Simulation summary

Ba3SrTa2O9 [P-3m1], Rb substituting for Ba (12-fold site), 16.7% Rb; rev-vdW-DF2; calculated widest gap near the Fermi level: 3.373 eV; calculated gap between filled and empty levels: 0.000 eV